Calculated properties

HSE06 + spin-orbit coupling predicts that conduction electrons in ZnAg2SiTe4 [I-4, no. 82] has a thermopower at 900 K for a doping level of 1e+18 cm⁻³ of -567 μV K⁻¹, a thermopower at 900 K for a doping level of 1e+19 cm⁻³ of -374 μV K⁻¹, a thermopower at 900 K for a doping level of 1e+20 cm⁻³ of -206 μV K⁻¹ and a thermopower at 900 K for a doping level of 1e+21 cm⁻³ of -87 μV K⁻¹.
HSE06 predicts that Ga5As2PS3 [Pmm2, no. 25] has an ε∞ of 7.23, a RI of 2.69, a birefringence of 0.077, a R (below Eg) of 0.210 and an optical polarizability of 39.6 Å³ per formula unit.
r2SCAN and r2SCAN+rVV10 predicts that Li2C6H4O8S2·2H2O [P-1, no. 2] has a static relative permittivity of 4.5.
r2SCAN predicts that Rb2UO4 [I4/mmm] (at 300 K) has a κL along a in a single 100 nm grain of 3.7 W/(m K), a lattice thermal conductivity along the b axis within a single 100 nm grain of 3.7 W/(m K) and a phonon thermal conductivity in the c direction inside one 100 nm grain of 1.2 W/(m K).
r2SCAN + spin-orbit coupling gives electrons in Ba2AuSb [Fm-3m] (remark: The undoped crystal's own electrons and holes change the coefficient by 10 μV/K or more up to 10¹⁹ per cm³ at 900 K, and the second set's often at heavier doping and lower temperature too. Those values hang on the gap, and on giving electrons and holes the same relaxation time. r2SCAN usually makes a gap too narrow. HSE06 gives these bands a gap of 0.90 eV) a thermopower at room temperature for a doping level of 1e+18 cm⁻³ of -489 μV K⁻¹, a thermopower at room temperature for a doping level of 1e+19 cm⁻³ of -294 μV K⁻¹, a thermopower at room temperature for a doping level of 1e+20 cm⁻³ of -124 μV K⁻¹ and a thermopower at room temperature for a doping level of 1e+21 cm⁻³ of -40 μV K⁻¹.
r2SCAN gives Ag2Pd3Ba [P6/mmm, no. 191] a phonon cutoff energy of 27 meV.
r2SCAN predicts that Zr6ON [R32] has a phonon energy ħω below which 50% of the resistivity ρ(77 K) arises of 18 meV.
r2SCAN+U and HSE06 gives beta-manganese tetraborate a max. polar LO freq. of 1363 cm^-1.
r2SCAN+rVV10 predicts that CuLaBaSe3 [Pnma, no. 62] has a specific heat at constant volume at 298 K of 0.252 kJ/(kg K).
r2SCAN gives ErSeO3F [P2_1/c, no. 14] a specific heat at constant volume at 298 K of 0.375 kJ/(kg K).
r2SCAN + spin-orbit coupling gives conduction electrons in zinc hexafluorogermanate (ZnGeF6) [R-3, no. 148] a thermopower at room temperature for a doping level of 1e+18 cm⁻³ of -414 μV K⁻¹, a thermopower at room temperature for a doping level of 1e+19 cm⁻³ of -222 μV K⁻¹ and a thermopower at room temperature for a doping level of 1e+20 cm⁻³ of -73 μV K⁻¹.
r2SCAN+rVV10 and r2SCAN predicts that MgHgTe2 [Pmn21] has a most intense Raman peak of 96 cm^-1, an integrated intensity of the strongest Raman line as a percentage of the total of 27, a Raman scattering efficiency of the most intense mode of 560 ×10⁻⁹ per cm per sr, a sum of the scattering efficiencies of all Raman lines of 2100 ×10⁻⁹ per cm per sr and a Tr(ε∞)/3 of 7.84.